DFT results

## Ca2NF (space group Fd-3m), (001) surface, 9.9 Å film
PBEsol+D3(BJ) results
conduction band minimum below the vacuum level: 0.50 eV

## (0 1 0)-oriented KAsF₆ surface (space group C2/m), 7.7 Å film
HSE06 results
conduction band minimum below the vacuum level: 3.01 eV

## (112̄0)-oriented AlGeP surface (space group P3m1), 3.9 Å film
TM results
conduction band minimum below the vacuum level: 4.12 eV

## LiAlP₂S₆ (space group C2/c), atomically thin sheet, 2 layers
HSEsol results
conduction band minimum below the vacuum level: 3.32 eV

## (0 0 1)-oriented RhSbS surface (space group P2₁3), 6.0 Å film
sX-LDA results
conduction band minimum below the vacuum level: 4.63 eV

## CaSn₂S₅ (space group Pmmn), atomically thin sheet, 3 layers
optB88-vdW results
conduction band minimum below the vacuum level: 5.34 eV

## (1 0 0)-oriented AcZnAsO surface (space group P4/nmm), 4.1 Å film
r²SCAN results
conduction band minimum below the vacuum level: 2.95 eV

## ZrSSe (space group Pnma), (010) surface, 7.7 Å film
TASK results
conduction band minimum below the vacuum level: 4.16 eV

## LaVO4 (space group P4/nbm), (100) surface, 8.6 Å film
MS-B86bl results
conduction band minimum below the vacuum level: 3.62 eV

## (0 0 1)-oriented InGaS₂ surface (space group C2/c), 11.9 Å film
HSE06 results
conduction band minimum below the vacuum level: 3.52 eV

## SrYAgSSe2 (space group Cmcm), (110) surface, 11.8 Å film
r²SCAN results
conduction band minimum below the vacuum level: 3.19 eV

## InGaNAs (space group P3m1), (11-20) surface, 5.6 Å film
WC results
conduction band minimum below the vacuum level: 4.70 eV